crystal & symmetry & case & method & surface formation energy [J m-2] \\
\hline
OsTa$_2$B$_2$ & P4/mnc, no. 128 & (111) surface & r2SCAN & 3.14 \\
Sr3MgSi2O8 & C2/c & (010) surface & r2SCAN & 1.18 \\
Be$_2$CaN$_2$ & P$\bar{3}$m1, no. 164 & (20$\bar{2}$1) surface & r2SCAN & 0.89 \\
Ni$_9$O$_{10}$ & P$\bar{1}$, no. 2 & (120) surface & r2SCAN+U+rVV10 & 1.38 \\
Ga$_5$Ag$_{13}$ & Pm, no. 6 & (103) surface & r2SCAN & 0.95 \\
LaNi2SnSb & P4/nmm & (112) surface, no spin & r2SCAN & 1.05 \\
Y2Pt4AlSi3 & P-4m2 & (112) surface & r2SCAN & 1.38 \\
Rh$_7$Ru$_5$ & Cmmm, no. 65 & (041) surface & RPBE & 2.23 \\
double perovskite strontium nickel molybdate & I4/m, no. 87 & (100) surface & r2SCAN+U & 1.10 \\
Ba8Sr7CaTi16O48 & I4mm & (100) surface & r2SCAN & 1.48 \\
K3As2Te4 & P21/c & (011) surface & r2SCAN & 0.17 \\
ordered Hg$_{0.2}$Cd$_{0.8}$Te & I$\bar{4}$, no. 82 & (130) surface & r2SCAN+rVV10 & 0.43 \\
AlCu$_4$Y & Cmmm, no. 65 & (010) surface & r2SCAN & 1.51 \\
tetragonal calcium titanium oxide & - & (100) surface & r2SCAN & 1.16 \\
C15 Ir$_2$Zr & - & (311) surface & r2SCAN & 2.21 \\
ilmenite-type ZnGeO3 & R-3 & (0001) surface & r2SCAN & 0.62 \\